First-principles data

crystal & space group & case & functional & ionisation energy [eV] \\
\hline
(001) HgI2-type zinc chloride surface & - & - & DFT-r2SCAN & 8.1 \\
(110) orthorhombic zinc silicon nitride surface & Pca21, orthorhombic & - & DFT-r2SCAN & 5.3 \\
(010) orthorhombic Sr2MgSe3 surface & Cmc21, orthorhombic & - & r2SCAN+rVV10 & 4.8 \\
(11-1) monoclinic TlLaSi2O6 surface & C2/c, monoclinic & - & DFT-r2SCAN & 5.7 \\
(112) orthorhombic Ac2PtN3 surface & Immm, orthorhombic & - & r2SCAN+rVV10 & 3.2 \\
(100) tetragonal TlAgZnSiS4 surface & I-4, tetragonal & - & r2SCAN+rVV10 & 6.0 \\
BiOS & I4/mmm & (101) surface & r2SCAN+rVV10 & 4.5 \\
(100) orthorhombic BaCaGeO4 surface & Pnma, orthorhombic & - & r2SCAN+rVV10 & 3.9 \\
(21-30) hexagonal NaLiTlMgSbSe4 surface & P63mc, hexagonal & - & r2SCAN+rVV10 & 4.8 \\
(201) orthorhombic Mg3GeS4 surface & Cmmm, orthorhombic & - & r2SCAN+rVV10 & 4.8 \\
(110) triclinic AgBi2SbO4(TeO3)2 surface & P-1, triclinic & - & DFT-r2SCAN & 5.6 \\
MgSb2S4 & Pnma & (001) surface & DFT-r2SCAN & 6.2 \\
(100) orthorhombic zinc uranate surface & Cmmm, orthorhombic & - & DFT-r2SCAN & 7.2 \\
(001) triclinic CuP15 surface & P-1, triclinic & - & DFT-r2SCAN & 5.6 \\
(001) orthorhombic Ca3SiO surface & Pnma, orthorhombic & - & r2SCAN+rVV10 & 2.0 \\
Ge2NbOF7 & Pc & (010) surface & r2SCAN+rVV10 & 7.9 \\
Ba2HfTe4 & Pbam & (201) surface & r2SCAN+rVV10 & 4.3 \\
(110) orthorhombic indium phosphate surface & Pnma, orthorhombic & - & DFT-r2SCAN & 7.5 \\
(11-20) rhombohedral Ba3AgSbO6 surface & R-3c, rhombohedral & - & DFT-r2SCAN & 3.3 \\
(110) cubic AcSCl surface & F-43m, cubic & - & DFT-r2SCAN & 5.3 \\
(010) β-lithium orthovanadate surface & - & - & r2SCAN+rVV10 & 6.5 \\
(001) monoclinic vanadyl arsenate surface & P21/c, monoclinic & - & r2SCAN+rVV10 & 8.8 \\
(110) chalcopyrite copper aluminum ditelluride surface & - & - & DFT-r2SCAN & 5.2 \\
YWO4 & P-1 & (-111) surface & DFT-r2SCAN & 4.9 \\